Simulation summary

Task: estimate the r²SCAN+rVV10 result for GeSb2Se2Te2 in R3m.
Answer: average electron effective mass 0.17 m0

Task: estimate the r²SCAN result for MoWO₆ in P4mm, tetragonal (remark: doubtful).
Answer: average electron effective mass 0.26 m0

Q: What does GGA-PBEsol give for Pb₆S₅Se in P3̄m1, trigonal (remark: doubtful: the gap is so narrow that the bands may be inverted)?
A: The average electron effective mass is 0.12 m0.

Task: estimate the GGA-PBE result for Ge₂Sc₃SbSe₄Te₄ in C222, orthorhombic (remark: doubtful: the gap is so narrow that the bands may be inverted).
Answer: average electron effective mass 0.08 m0

Task: estimate the optB88-vdW result for Rb₄SeS in P4/mmm, tetragonal.
Answer: average electron effective mass 0.31 m0

Q: What does r²SCAN+D3(BJ) give for BiSbSeTe₂ in C2/m, monoclinic?
A: The average electron effective mass is 0.10 m0.

Q: What does PBE+D3(BJ) give for a sheet of WSeTe in P-3m1 (3 layers)?
A: The average electron effective mass is 0.51 m0.

Task: estimate the r²SCAN result for SnGe2Te2Se in P1.
Answer: average electron effective mass 0.21 m0

Task: estimate the GGA-PBE result for InGaAl₂P₃As in Cm, monoclinic (remark: doubtful).
Answer: average electron effective mass 0.11 m0

Q: What does GGA-PBE give for NaAgCO3 in P63/mmc?
A: The average electron effective mass is 0.46 m0.

Task: estimate the GGA-PBE result for Pb₂ZrTiO₆ in P4mm, tetragonal (remark: doubtful).
Answer: average electron effective mass 1.08 m0

Q: What does DFT-LDA give for 2H-MoTe₂ in P6₃/mmc, hexagonal?
A: The average electron effective mass is 0.49 m0.

Q: What does DFT-LDA give for MoSeTe in P63mc?
A: The average electron effective mass is 0.53 m0.

Task: estimate the GGA-PBEsol result for Ba₄SnPbO₈ in Cmmm, orthorhombic.
Answer: average electron effective mass 0.43 m0

Q: What does GGA-PBE give for ScInGa₂Al₄O₁₂ in P1, triclinic?
A: The average electron effective mass is 0.34 m0.

Task: estimate the TPSS result for MoW₃S₁₂ in P4, tetragonal.
Answer: average electron effective mass 0.38 m0

Task: estimate the PBE+D3(BJ) result for BiSbSTe₂ in R3m, rhombohedral.
Answer: average electron effective mass 0.22 m0

Q: What does PBE+D3(BJ) give for a freestanding sheet of Sn₂S₃Se in Cm, monoclinic (2 monolayers) (remark: doubtful)?
A: The average electron effective mass is 0.37 m0.

Task: estimate the revPBE result for MgSiO₃ in C2/m, monoclinic.
Answer: average electron effective mass 0.38 m0

Q: What does GGA-PBEsol give for NaLi3Nb4O12 in C2 (remark: doubtful)?
A: The average electron effective mass is 2.15 m0.

Q: What does rev-vdW-DF2 give for a freestanding sheet of BiBr₃ in C2/m, monoclinic (1 layer thick)?
A: The average electron effective mass is 0.49 m0.

Task: estimate the r²SCAN+D3(BJ) result for a sheet of InGaS2 in P-3m1 (2 layers).
Answer: average electron effective mass 0.22 m0

Q: What does r²SCAN give for BaSrTiSnO6 in I-4 (remark: doubtful)?
A: The average electron effective mass is 3.29 m0.

Q: What does PBE+D3(BJ) give for Bi₂S₂ICl in Pmn2₁, orthorhombic?
A: The average electron effective mass is 0.38 m0.